Calculated properties

We ran LC-ωPBE-D3(BJ)/SMD//B3LYP-D4 with no outer waters on the aqueous conversion of [Ba(HO2)(H2O)8]⁺ (capped square antiprismatic, singlet, ligand bound by 1 O, protonated at O) to [Ba(HO2)(H2O)6]⁺ (square antiprismatic, singlet, ligand bound by 1 O and 1 OH, protonated at coordinated O) (balanced by liquid water; ligand, in any protonation state: peroxide) (remark: not checked against measurements) and found that its standard ΔG at 25 °C is -26.0 kJ mol⁻¹. We ran rev-vdW-DF2 on C2H5 on Co(0001) and found that its d_min(C–Co), adsorbate C to surface Co is 2.15 Å, its length of the longest C-H bond within the adsorbed species is 1.15 Å and its d_C–C of the adsorbed species is 1.53 Å. We ran transition-state theory on optB88-vdW//r²SCAN+rVV10 on the reaction SiMe3Cl → SiMe3* + Cl* (SiMe3Cl = chlorotrimethylsilane) on Mo(110) (clean surface) (1.12 nm² supercell, gas pressure 10 Pa) (remark: r2SCAN+rVV10 missed its lab check on sticking probabilities) and found that its Arrhenius activation energy of the reaction from the adsorbed state at 250 °C is 0.40 eV, its log10 k_fwd (k_fwd in s⁻¹, adsorbed reactant) at 250 °C is 8.2, its log10 of the rate constant of the reverse reaction in s⁻¹ at 250 °C is -4.6 and its base-10 logarithm of the reactive sticking coefficient, 250 °C is -1.1. When a gain peak (mostly the O-H stretch of weakly hydrogen-bonded OH bonded to Si; the highest in wavenumber of 4 such) in the infrared difference spectrum (after less before, reacting groups only, field normal to the surface, 20 cm-1 line width) of the step O-H* + MoOCl4 → O-MoOCl3* + HCl on hydroxylated α-cristobalite SiO2(101) (single silanols, 4.9 OH/nm²) (cell covering 1.6 square nanometres) is calculated with r²SCAN+rVV10 (remark: not checked against measurements; the product may have lower forms), the IR intensity increase ΔI per cell, as one line of the same peak height is 82 km/mol. When single Ta atom on freestanding pristine monolayer 1T-SnS2 is calculated with HSE06+rVV10 on r²SCAN+rVV10 geometries (remark: not checked against measurements; may not be converged; a lower state that displaces an atom of the sheet isn't counted), the penetration barrier through the sheet from the most stable site is 3.68 eV. We ran DFT (r2SCAN) on decohesion between adjacent (111) planes in NiSi2 [Fm-3m] (CaF2-type, interlayer spacing 1.55 Å at the cut, Si termination on both faces) and found that its decohesion stress at 1.05 Å opening without atomic relaxation is 9.60 GPa, its decohesion stress at 1.4 Å opening without atomic relaxation is 4.74 GPa, its decohesion stress at 1.9 Å opening without atomic relaxation is 2.48 GPa, its decohesion stress at 2.6 Å opening without atomic relaxation is 1.00 GPa and its decohesion stress at 3.6 Å opening without atomic relaxation is 0.42 GPa. When wurtzite AlN doped with In (16.7% of all cation sites), with the dopants restricted to alternating c-planes (unstrained Al40In8N48 supercell) is calculated with r²SCAN+rVV10, the stiffened longitudinal acoustic velocity along c is 9.67 km/s. When a near-interface As dangling-bond trap with Al, Ga and In back bonds (one of each) for Al2O3 on As-terminated In0.5Ga0.5As(001) (1.0 Å into the In0.5Ga0.5As from interface 2, the lower As-terminated (001) face of In0.5Ga0.5As against Al2O3, total charge 0, reaction: As-H + H′2 → As-H′ + HH′) is calculated with r²SCAN+rVV10 (remark: one path at one site in one model; an end point may not be fully relaxed; not checked against measurements), the initial state (IS) energy with the noninteracting neutral passivated defect and H2 gas molecule as the reference is 0.18 eV and the final-state energy minus the summed energies of the separate neutral passivated site and gas-phase H2 molecule is 0.18 eV. When a Zn atom (bonded to 4 O; 2.42 Å from the defect) at interstitial H (charge -1; as H on metal; nearest metals Zn at 1.7 Å, Zn at 1.7 Å, Zn at 2.4 Å, Zn at 2.5 Å and Zn at 3.0 Å) in amorphous InGaZnO4 (cooled at 270 K/ps) is calculated with DFT (r2SCAN) (remark: such values missed their lab check; a learned potential made the glass; usually not the lowest form at this charge), the ⁶⁷Zn NQCC (C_Q) is 30.1 MHz and the quadrupole asymmetry parameter η is 0.24. When the reaction Hf(NMe2)4 → HfC8H24N4(H)* (in which the surface's O-H bond parts, with what it took from the surface in brackets; Hf(NMe2)4 = tetrakis(dimethylamido)hafnium) at a full inhibitor layer of methanethiol (bound by MeSH + OH* → CH3S* + H2O; 3.3 per nm²), less one molecule per cell, on amorphous HfO2 with 6.7 OH/nm² (cell footprint 1.19 nm²) is calculated with ωB97M-V//r²SCAN+rVV10 (remark: not checked against measurements; one patch of a glass that a learned potential made), the reaction energy from the separated reactants to the adsorbed products is -1.97 eV. When the gas-phase dissociative electron attachment e⁻ + Zn(allyl)2 → Zn(allyl) + allyl⁻ is calculated with PBE0-D3(BJ)//ωB97X-D3(BJ) (remark: not checked against measurements), the thermochemical threshold at 0 K is 1.79 eV. When the gas-phase dissociation ZrCl(OH)2⁺ → Zr(OH)2 + Cl⁺ is calculated with ωB97M-V//ωB97X-D3(BJ) (remark: not checked against measurements; a ground state's spin is unsure), the energy change on dissociation at 0 K is 11.63 eV.